hydroxylated monoclinic HfO2(001) surface (7.6 bridging OH/nm²), surface O atom (bonded to 2 Hf, and to Al of the adsorbate; 0.4 Å below the adsorbate-free surface's top heavy atom) beside reacted AlCl3 (split into AlCl2 (on Hf and O) and Cl (on Hf)), θ = 0.95 nm⁻²
functional: r²SCAN+rVV10
remark: other products may be lower
smallest bonded O–Hf distance: 2.07 Å
longest O–Hf bond length: 2.09 Å
length of the O-Al bond to the adsorbed species: 1.78 Å